## hexagonal La2O3 in P-3m1, Mn on La's site, charge -1, spin 5/2, about C3v symmetry, nucleus: Mn with 4 O at 2.08 to 2.15 Å, part of the defect and with the most spin
PBEsol on HSE06 geometries results
remark: not checked against measurements
⁵⁵Mn quadrupole coupling constant C_Q: 39.2 MHz

## hexagonal gallium(III) nitride, complex of a magnesium-for-gallium substitution and a manganese-for-gallium substitution (Mg_Ga–Mn_Ga), charge +1, spin 1, about Cs symmetry, nucleus: Mn with 4 N at 1.76 to 1.82 Å, part of the defect and with the most spin
r2SCAN on HSE06 geometries results
remark: not checked against measurements
⁵⁵Mn quadrupole coupling constant C_Q: 8.28 MHz

## anatase TiO2 in I41/amd, Mn on Ti's site, charge -1, spin 2, about D2d symmetry, nucleus: Mn with 6 O at 1.90 to 2.02 Å, part of the defect and with the most spin
DD-PBE0 on HSE06 geometries results
remark: not checked against measurements
⁵⁵Mn quadrupole coupling constant C_Q: 43.5 MHz

## zircon-type hafnium orthosilicate, manganese-for-hafnium substitution (Mn_Hf), charge +2, spin 5/2, about Cs symmetry, nucleus: Mn with 6 O at 1.85 to 2.07 Å, part of the defect and with the most spin
PBEsol on HSE06 geometries results
remark: not checked against measurements
⁵⁵Mn quadrupole coupling constant C_Q: 24.4 MHz

## C in No. 227, substitutional Mn, charge 0, spin 1/2, about D2d symmetry, nucleus: Mn with 12 C at 1.76 to 2.57 Å, part of the defect and with the most spin
DFT-HSE06 results
remark: not checked against measurements
⁵⁵Mn quadrupole coupling constant C_Q: 80.2 MHz
η_Q: 0.00